First-principles data

1. Zr3AlC2 MAX phase, La_Zr (6-fold site), substitution level 1/24: r2SCAN meta-GGA density of states within about 0.4 eV of the Fermi energy 0.275 states/eV per atom
2. Ta2Pd9Zn intermetallic (space group #123), Ti_Ta, substitution level 1/8: BEEF-vdW (remark: doubtful) density of states within about 0.4 eV of the Fermi energy 0.330 states/eV per atom
3. Mo3Rh5 intermetallic (space group #38), v_Mo^{0} (site 3 of 3), 32 atoms per supercell: DFT (PBEsol) density of states within about 0.4 eV of the Fermi energy 0.842 states/eV per atom
4. YNiCu intermetallic (space group #51), v_Y^{0}, 24 atoms per supercell: HSE06 hybrid DFT density of states within about 0.4 eV of the Fermi energy 0.417 states/eV per atom
5. Ba2AgGa3 intermetallic (space group #69): OFR2 density of states within about 0.4 eV of the Fermi energy 0.691 states/eV per atom
6. dinickel germanide (Ni2Ge) (space group #189): r2SCAN meta-GGA density of states within about 0.4 eV of the Fermi energy 0.445 states/eV per atom
7. MgRu2Ge2 (magnesium ruthenium germanide) (space group #139), Li_Mg, substitution level 1/5: HSEsol density of states within about 0.4 eV of the Fermi energy 0.309 states/eV per atom
8. CaAuBi intermetallic (space group #36), Ge_Bi, substitution level 1/8: DFT (PBEsol) density of states within about 0.4 eV of the Fermi energy 0.145 states/eV per atom
9. TiTa2VC3 (titanium tantalum vanadium carbide) (space group #160): HSE06 hybrid DFT (remark: doubtful: the average over energy may be far from the value at the Fermi level itself, and can even change the other way) density of states within about 0.4 eV of the Fermi energy 0.414 states/eV per atom
10. Zr2CN (space group #156), v_Zr^{0} (site 3 of 6), 36 atoms per supercell: DFT (PBEsol) density of states within about 0.4 eV of the Fermi energy 0.229 states/eV per atom
11. TaCuZn2 intermetallic (space group #99), In_Zn (next to 4 Ta and 8 Zn), substitution level 1/16: r2SCAN meta-GGA density of states within about 0.4 eV of the Fermi energy 0.362 states/eV per atom
12. Pb3CdTeSe3 (space group #99): WC density of states within about 0.4 eV of the Fermi energy 0.097 states/eV per atom
13. Sc3Ru2Co intermetallic (space group #12): r2SCAN meta-GGA density of states within about 0.4 eV of the Fermi energy 0.722 states/eV per atom
14. Cr3PdN (chromium palladium nitride) (space group #166), Sn_Pd, substitution level 1/7: DFT (PBEsol) (remark: not the ground state; doubtful) density of states within about 0.4 eV of the Fermi energy 1.165 states/eV per atom
15. Ni5Si3 (nickel silicide) (space group #193), v_Si^{0}, 32 atoms per supercell: HSE06 hybrid DFT (remark: doubtful: the average over energy may be far from the value at the Fermi level itself, and can even change the other way) density of states within about 0.4 eV of the Fermi energy 0.259 states/eV per atom
16. Sr3Rh2Zn intermetallic (space group #167): r2SCAN meta-GGA density of states within about 0.4 eV of the Fermi energy 0.430 states/eV per atom
17. Cu3AsS4 (space group #215): r2SCAN meta-GGA density of states within about 0.4 eV of the Fermi energy 0.342 states/eV per atom
18. PtSbSe (space group #198): vdW-DF3-opt2 density of states within about 0.4 eV of the Fermi energy 0.413 states/eV per atom
19. Ti7C3N4 (space group #166): DFT (PBEsol) density of states within about 0.4 eV of the Fermi energy 0.321 states/eV per atom
20. TiPt5P (titanium platinum phosphide) (space group #123), Te_P, substitution level 1/4: r2SCAN+SOC density of states within about 0.4 eV of the Fermi energy 0.633 states/eV per atom
21. Zr5CuSb3 (space group P63/mcm), Fe substituting for Cu, 1 in 4: HISS density of states within about 0.4 eV of the Fermi energy 0.464 states/eV per atom
22. Nb2MoCu intermetallic (space group #123): HISS density of states within about 0.4 eV of the Fermi energy 0.604 states/eV per atom
23. L21 FeCo2Ge: N12 density of states within about 0.4 eV of the Fermi energy 1.284 states/eV per atom, spin polarization around the Fermi energy -68.86 %, largest local spin magnetic moment μ_spin 2.631 Bohr magnetons
24. Zr3AlO (space group Cmcm): vdW-DF3-opt1 density of states within about 0.4 eV of the Fermi energy 0.622 states/eV per atom